[r2SCAN] hexagonal Mg3Hf4Al6 [P6/mmm]: formation energy = -0.21 eV per atom
[the RPA on formation and cohesion (on PBEsol's orbitals)] breithauptite (nickel monoantimonide): RPA energy of formation ΔEf = -0.30 eV per atom [observed: formation enthalpy = -20 kcal/mol (298 K)]
[PBE] orthorhombic TiNiB2 [Pnma]: volume per atom = 9.3 Å³ per atom
[the learned potential PET-MAD, at its own relaxed structure and not DFT's] tetragonal Tl2Cu3O4 [I4/mmm]: equilibrium volume predicted by a machine-learned interatomic potential = 16.94 Å³ per atom, MLIP formation energy (MLIP-relaxed structures) = -0.652 eV per atom, energy relative to competing phases from a machine-learning potential at its own optimized geometries = 52 meV/atom
[r2SCAN] orthorhombic CaMgPb [Pnma]: formation energy = -0.58 eV per atom
[HSE06] orthorhombic aluminium arsenate (AlAsO4) [C222_1]: calculated smallest direct gap = 6.23 eV
[r²SCAN+rVV10] tetragonal Np2Se5 [P4_2/nmc]: formation energy = -1.43 eV per atom
[r2SCAN] orthorhombic Ca2ZnSi3 [Fmmm]: total magnetic moment per atom = 0.00 μB per atom
[r2SCAN] hexagonal PdSn [P6_3/mmc]: total magnetic moment per atom = 0.00 μB per atom
[PBE] TlBS2 [C2/c], no spin: formation energy = -0.43 eV per atom
[a study of an altermagnet's splitting in HSE06 (with r²SCAN+rVV10's k-mesh correction)] monoclinic Rb2TcI6 [P2_1/c] (remark: from a coarse k-mesh): average altermagnetic spin splitting (HSE06) = 0.005 eV
[rev-vdW-DF2] orthorhombic silver difluoride: total magnetic moment per atom = 0.00 μB per atom